DFT results

## Hf<sub>3</sub>TiN<sub>4</sub>Se<sub>2</sub> in Cm
hybrid DFT (HSE06) results
remark: doubtful: it includes the strain energy of another functional's geometry
alloy formation enthalpy from the P-3m1 parent compounds Ti<sub>2</sub>N<sub>2</sub>Se and Hf<sub>2</sub>N<sub>2</sub>Se: 15.11 meV per atom